Sr3LaScN4 (space group P-1) | r2SCAN meta-GGA | ρ: 4.76 g cm⁻³ | E_compound − E_competing phases: 36 meV atom⁻¹ | cohesive energy (E_coh): 4.78 eV per atom
tetragonal Pt2VGa (space group I4/mmm) | r2SCAN meta-GGA | magnetization M: 0.0 Bohr magnetons per atom
tetragonal YThCo2 (space group I41md) | r2SCAN meta-GGA | bulk modulus: 75 GPa
Fe3AlO6 (space group Pna21) | r2SCAN+U | bulk modulus: 194 GPa
orthorhombic CaAuGaO4 (space group P212121) | r2SCAN meta-GGA | ΔH_f: -1.8 eV per atom
monoclinic Cs4Cd5PdS8 (space group C2), start: HSE06 | GW (G0W0 from HSE06) | calculated bandgap: 3.2 eV
rhombohedral V2Fe4BeSi (space group R-3m), (01-12) face, nonmagnetic calculation | r2SCAN meta-GGA | surface energy γ: 3.8 J/m^2
monoclinic AsSe2 (space group C2) | G0W0 from r2SCAN (with r2SCAN's spin-orbit coupling added) | calculated minimum direct band gap (G0W0+SOC): 1.95 eV | lowest direct bandgap relative to the fundamental bandgap (one-shot GW with spin-orbit interaction): 0.10 eV
monoclinic Ge3MoSe6 (space group P2/c) | r2SCAN+rVV10 | magnetization M: 0.0 Bohr magnetons per atom
monoclinic Cs4Ag2TiWS8 (space group C2) | HSE06 hybrid DFT | calculated bandgap: 2.2 eV
orthorhombic ScZr3N5 (space group Cmcm), nonmagnetic calculation | r2SCAN meta-GGA | ΔH_f: -1.8 eV per atom
corundum-type Cr2O3, plane: (0 0 1), along: 1 0 0 | r2SCAN meta-GGA | peak shear stress of the perfect crystal on (001) along the a axis: 27.8 GPa | shear strain at peak stress: 22 %
Ba2CuHgO4 (space group P4/mmm) | r2SCAN meta-GGA | ρ: 6.88 g cm⁻³ | E_compound − E_competing phases: -6 meV atom⁻¹ | cohesive energy (E_coh): 4.30 eV per atom
triclinic Ni2NbO5 (space group P-1) | r2SCAN+U | ρ: 5.70 g cm⁻³
monoclinic Au5SbS4 (space group P21/c) | r2SCAN+rVV10 | ρ: 8.99 g cm⁻³ | E_compound − E_competing phases: 58 meV atom⁻¹ | cohesive energy (E_coh): 3.48 eV per atom
monoclinic CuNi2O4 (space group C2/c) | r2SCAN+U | ΔH_f: -0.9 eV per atom